Calculated properties

According to r²SCAN+rVV10, NbW<sub>2</sub>Se<sub>2</sub>S<sub>4</sub> (R3m, #160) has a V<sub>zz</sub>(Nb) of -7.57 ×10²¹ V/m², a η of the EFG at Nb of 0.10, an absolute value of eQV_zz/h at the niobium nucleus of 58.6 MHz and a highest zero-field quadrupole resonance frequency of the Nb nuclei of 9.75 MHz.